Computed values

At the DFT-PBEsol level, a Sn-for-In substitution (site 6 of 6) in In$_{6}$IrSe$_{2}$S [No. 1] (3.33% Sn) shows a density of states N(E) averaged over approximately E$_{F}$ ± 0.4 eV of 0.230 states/eV per atom.

According to DFT-r2SCAN, the (11-20) surface of Pb3Sn2Se5 [R-3m] (4.3 Å film) has a CBM depth below vacuum of 3.27 eV.

According to optB86b-vdW, SnPb$_{2}$SeTe$_{2}$ (11-20) [No. 156] (4.4 Å film) has a calculated minimum direct band gap of 1.242 eV.

At the PET-OMat-S (machine-learned potential) level, In$_{3}$Fe [No. 136] shows an elastic modulus C$_{44}$ of 52.84 GPa, a highest Γ-point phonon frequency of the simulation cell of 251.2 cm-1, an isotropic Poisson ratio (VRH) of 0.278, a longitudinal sound velocity v$_{l}$ (polycrystalline) of 4.066 km s⁻¹, a S-wave velocity of the polycrystalline material of 2.256 km s⁻¹ and a Debye temperature from elastic constants of 270.1 K.

According to DFT-PBEsol, CaSrNF (11-20) [No. 160] (9.0 Å film) has an ionization potential of 2.59 eV.

According to r2SCAN+SOC, a Sb-for-Cu substitution in SnCu$_{3}$ [No. 194] (1 in 18) has a density of states N(E) averaged over approximately E$_{F}$ ± 0.4 eV of 0.271 states/eV per atom.

According to DFT-PBEsol, a (110) film of Zn$_{2}$TiMg (about 9 Å thick, with Al for the outermost Mg) has an average nearest-neighbor distance of 2.690 Å, a thickness d from the bottommost to the topmost atom of 6.935 Å and a separation between a replacement atom and the closest atom in the rest of the thin film of 2.710 Å.

At the DFT-r2SCAN level, a (0001) film of Fe$_{2}$Ru$_{2}$V$_{3}$ (about 12 Å thick (on the ordered crystal's own axes), with Ni for the outermost Fe) (remark: doubtful: the cells may be in different spin or electronic states, so their differences needn't come from the stated change) shows an electron work function of 4.36 eV.

At the DFT-r2SCAN level, a neutral Pd vacancy defect (site 3 of 3) in Pd$_{4}$Lu$_{3}$ [No. 148] (28-atom cell) shows a density of states N(E) averaged over approximately E$_{F}$ ± 0.4 eV of 0.460 states/eV per atom.

According to DFT-HSE06, a Zn-for-Cu substitution (next to 1 Cu and 11 Pd) in Cu$_{3}$Pd$_{8}$ [No. 12] (1 in 9) has a density of states N(E) averaged over approximately E$_{F}$ ± 0.4 eV of 0.735 states/eV per atom.

According to DFT (LDA), Zn$_{3}$Se$_{2}$Te (10-10) [No. 186] (7.1 Å film) has an ionization potential of 5.39 eV.

According to DFT-PBEsol, a neutral Ca antisite on the La site in InLa$_{2}$CaO [No. 123] (30-atom cell, from the pure elements) has a formation energy of 0.01 eV.